First-principles data

[vdW-DF2] CuAl2-type In2Ag, Ir_Ag, 1 in 8: average DOS within approximately ±0.4 eV of the Fermi level = 0.402 states/eV per atom
[r2SCAN] Pd3Ti3Ge2Si, slab model of the (10-10) surface, about 11 Å thick (on the ordered crystal's own axes), with Pt for the outermost Ge (remark: doubtful): electron work function = 4.23 eV